Calculated properties

Compound & System & Functional & Remark & Intensity-weighted centroid of the harmonic frequencies [1/cm] \\
\hline
α-cristobalite SiO$_2$(101) surface with 4.9 single silanol groups per nm² & band of the Si-O stretch of OH bonded to Si (mixed with the motion of the slab's own bonds; 3 modes per cell) at the reacting site after the step Al-O-H* + HfCl4 → Al-O-HfCl3* + HCl (earlier: AlMe3 monomer binds at O-H and loses Me as CH4, then H2O replaces the grafted group's Me with OH, releasing CH4 (twice)), simulation cell of 1.6 nm² & DFT-PBEsol & such values missed their lab check in r2SCAN+rVV10; the product may have lower forms & 954 \\